Simulation summary

| Formula | Space group | Theory | Mixing energy relative to CsAg2Br3 and CsAg2Cl3 in the Cmcm structure [meV per atom] |
|---|---|---|---|
| ordered CsAg2Br0.5Cl2.5 | Amm2 | PBEsol | -1.091 |